First-principles data

| Compound | Symmetry | System | Functional | Work function [eV] | lab value |
|---|---|---|---|---|---|
| tetragonal Fe9ZnGe2 | I4/mmm | (116) facet | r2SCAN | 4.7 | - |
| MnFeGa | Pnma | (013) surface | r2SCAN | 4.3 | - |
| trigonal Rh7Ir2 | P-3m1 | (01-12) facet | r²SCAN+rVV10 | 5.2 | - |
| CaGdPd2As2 | P63/mmc | (0001) surface | r2SCAN | 1.9 | - |
| monoclinic GeAsTe | C2/m | (100) facet | r²SCAN+rVV10 | 4.2 | - |
| cubic ZrFe3 | Pm-3m | (111) facet | r2SCAN | 3.7 | - |
| orthorhombic Y6CdTl5 | Cmmm | (010) facet | r2SCAN | 3.7 | - |
| trigonal Ti6C5 | P-3m1 | (0001) facet | r2SCAN | 3.6 | - |
| orthorhombic ordered W0.5Mo0.5 | Cmmm | (112) facet | r2SCAN | 4.4 | - |
| orthorhombic ThFe2Al10 | Cmcm | (010) facet | r2SCAN | 4.5 | - |
| FeSi-type rhodium silicide | - | (100) facet | PBEsol | 4.6 | - |
| cubic Zr (zirconium) | Fm-3m | (100) facet | r2SCAN | 3.9 | Zr (P63/mmc): work function = 4 eV |
| orthorhombic LiBaGe2 | Pnma | (001) facet | r2SCAN | 2.7 | - |
| α-ThSi2-type LaGe2 | I41/amd | (103) surface | r2SCAN | 4.0 | - |
| tetragonal BaAuZn2Ge | I4mm | (110) facet | r2SCAN | 3.2 | - |
| MnFeAl | P4/nmm | (110) surface | r2SCAN | 4.6 | - |
| hexagonal Hf2Sn | P6_3/mmc | (10-10) facet | r2SCAN | 3.8 | - |
| rhombohedral HgGe2Sb2 | R-3m | (10-14) facet | r²SCAN+rVV10 | 4.8 | - |
| orthorhombic FeCo5 | Cmmm | (111) facet | r2SCAN | 4.5 | - |
| tetragonal Th4AlGe | I422 | (310) facet | r²SCAN+rVV10 | 3.4 | - |
| monoclinic ordered TiGe0.75Si0.25 | P2_1/m | (014) facet | r2SCAN | 4.4 | - |
| Sn5SbTe4 | I4/mmm | (114) surface | r²SCAN+rVV10 | 4.5 | - |
| PrNi2As2 | P4/nmm | (101) surface, no spin | r2SCAN | 3.1 | - |
| Ca2SnGe2 | P4/mbm | (211) surface | r2SCAN | 3.7 | - |
| Ti2NbBi | P42/mmc | (001) surface | LDA | 3.9 | - |
| orthorhombic Fe5Ir | Cmmm | (131) facet | r2SCAN | 4.9 | - |
| tetragonal Li2Cu3 | I4/mmm | (105) facet | r2SCAN | 3.9 | - |
| orthorhombic NbMo3 | Immm | (121) facet | r2SCAN | 3.9 | - |
| monoclinic Sr2Al2Si3 | C2/m | (100) facet | r2SCAN | 2.2 | - |
| orthorhombic CeV2O5 | Pbam | (121) facet | r2SCAN | 3.9 | - |
| cubic Ti6IrAu | Pm-3 | (100) facet | r2SCAN | 3.8 | - |
| tetragonal Zr2Co2In | P4/mbm | (310) facet | r2SCAN | 4.0 | - |